Formula  Space group  Theory  Result  measured
hexagonal CrB₂  P6₃/mmc  r²SCAN  volumetric mass density 5.23 g/cm³; energy above the convex hull of competing phases 22 meV atom⁻¹; cohesive energy per atom 5.62 eV per atom; density of states at the Fermi level 0.32 per eV per atom  CrB2 (P6/mmm): density 5.2 g/cm³
hexagonal Cu₇Pd₆  P6₃/mmc  r²SCAN  mean atomic volume 13.1 Å3/atom  -
hexagonal Sc₄FeCu₃O₉  P6̄m2  r2SCAN+U  magnetic moment per atom 0.00 μB per atom  -
PdCu2Sb2  P63/mmc  GGA-PBEsol  magnetic moment per atom 0.00 μB per atom  -